DFT results

r2SCAN+rVV10 gives Cu3InAlBi3 [P3m1] a net magnetic moment μ of 0.0 μB/atom.
r2SCAN+rVV10 predicts that IrV₂O₇ [I4/mcm, no. 140] (remark: the magnetic order is undecided) has a net magnetic moment μ of 0.0 μB/atom.